## Ba2V5O24P4 (Cm)
r2SCAN+U shifted to the HSE06 gap results
calculated absorption onset relative to the band gap: 0.17 eV
absorption threshold for vertical transitions at α = 10 μm⁻¹: 1.71 eV
589 nm absorption coefficient due to k-conserving transitions: 0.00 per μm
maximum theoretical PV efficiency for a 0.5-micrometer-thick absorber (direct absorption only): 11.1 %

## BiAlPd2Hf2 (I-42d)
r2SCAN results
electron band mass: 0.53 mₑ

## Rh2MoZr3 (P-3m1)
r2SCAN results
absorption cross section per unit volume of a small sphere in water from 400 to 700 nm: 11 μm²/μm³
absorption cross section per unit volume of a small sphere in water from 700 to 1350 nm: 3.8 μm²/μm³

## (NO)(IF5)(NO3) (P-1)
r2SCAN+rVV10 results
elastic constant C45: 2.0 GPa
elastic constant C46: -2.0 GPa
elastic constant C56: 0.8 GPa